CaCuP in P63/mmc, (11-20) surface, 8.0 Å film / SevenNet-l3i5 (machine-learned potential) / surface formation energy: 0.97 J m-2
WGeSi in Cmcm, (010) surface, 4.0 Å film / PW91 / vacuum work function: 4.33 eV